At the GGA-PBEsol level, a 6-atom Mo cluster on Si(111), with one CH3 on each top Si atom (lowest form found, unreacted with the surface) (remark: the same calculation in r2SCAN+rVV10 missed its lab check; rests on an intact structure that is metastable against reacting with the surface) shows a formation energy per atom relative to the bulk metal of 3.11 eV, an Eb = (E_slab + n E_atom − E_cluster/slab)/n of 4.01 eV, a reaction energy for dissociation into adsorbed fragments of 4 and 2 atoms of 6.05 eV and a reaction energy for dissociation into adsorbed fragments of 3 and 3 atoms of 7.06 eV.